Calculated properties

MgCrO4 (magnesium chromate) (space group No. 63); r2SCAN+rVV10; net magnetic moment μ: 0.00 μB per atom
B19 MoRh; r2SCAN; net magnetic moment μ: 0.00 μB per atom
Ca3Pt4Al7 (space group I4/mmm); r2SCAN; net magnetic moment μ: 0.00 μB per atom
AuGaZr (space group No. 187); r2SCAN; net magnetic moment μ: 0.00 μB per atom
Al3BN4 (space group No. 8); r2SCAN+rVV10; net magnetic moment μ: 0.00 μB per atom
Al3MnTa2 (space group No. 166); r2SCAN; net magnetic moment μ: 0.00 μB per atom
MoS32Ti15 (space group No. 166); r2SCAN; net magnetic moment μ: 0.00 μB per atom
Sc5ZrCo4 (space group P4/mmm); r2SCAN; net magnetic moment μ: 0.31 μB per atom
LiRh2Zn3 (space group No. 65); r2SCAN; net magnetic moment μ: 0.00 μB per atom
Ca3P4Si2 (space group No. 14); r2SCAN; net magnetic moment μ: 0.00 μB per atom
Cd7PbS8Se8Zn8 (space group No. 1); r2SCAN; net magnetic moment μ: 0.00 μB per atom
AgLa4Te3 (space group No. 13); r2SCAN; net magnetic moment μ: 0.00 μB per atom
AgTa2Te4 (space group No. 12); r2SCAN+rVV10; net magnetic moment μ: 0.00 μB per atom
cadmium silicon phosphide chalcopyrite; r2SCAN+rVV10; net magnetic moment μ: 0.00 μB per atom
Ga15Ir24La8Mn (space group No. 35); r2SCAN (remark: the magnetic order is undecided); net magnetic moment μ: 0.07 μB per atom
SiTaZr (space group No. 62); r2SCAN; net magnetic moment μ: 0.00 μB per atom